amorphous HfO2 with 6.7 OH per nm², reaction Ru(C6H6)(chd) → Ru(C6H6)* + chd (Ru(C6H6)(chd) = (benzene)(1,3-cyclohexadiene)ruthenium), 1.19 nm² cell, gas at 10 Pa by transition-state theory on rev-vdW-DF2//r2SCAN+rVV10 (remark: this method missed its lab check on sticking probabilities; a higher saddle may lie on the way; a lower path may exist; a structure isn't fully relaxed; crowded by its periodic images; one patch of a glass that a learned potential made; the saddle covers only part of the step; the saddle may be that of another motion; with estimated vibrations) → lg(k/s⁻¹) for the reaction starting from the adsorbed state, 250 °C -16.3
otherwise H-covered 4H-SiC(0001), reaction CH3Cl(g) → CH3* + Cl* (dissociative adsorption) at two neighbouring top atoms (bare Si and bare Si), 0.98 nm² cell by r2SCAN+rVV10 (remark: this method missed its lab check on barriers; a spin crossing wasn't calculated; its electronic state is in doubt) → transition-state energy relative to the separated reactants -0.07 eV